Computed values

rhombohedral barium metatitanate, Pt on the Ba site (Pt_Ba) by DFT (r2SCAN) (remark: this charge state isn't settled) → Bader charge of the Pt atom (defect charge +6) 1.77 e, Bader charge of the Pt atom (defect charge +5) 1.64 e, Bader charge of the Pt atom (defect charge +2) 1.48 e, Bader charge of the Pt atom (defect charge +1) 1.14 e, Bader charge of the Pt atom (defect charge 0) 0.81 e
zinc blende ZnSe, Pt on the Zn site (Pt_Zn) by DFT (r2SCAN) → Bader charge of the Pt atom (defect charge 0) 0.08 e, Bader charge of the Pt atom (defect charge -1) -0.10 e, Bader charge of the Pt atom (defect charge -2) -0.38 e
B-diniobium pentoxide, Pt interstitial (Pt_i) by DFT (r2SCAN) → Bader charge of the Pt atom (defect charge +6) 1.93 e, Bader charge of the Pt atom (defect charge +5) 1.81 e, Bader charge of the Pt atom (defect charge +4) 1.62 e, Bader charge of the Pt atom (defect charge +2) 0.93 e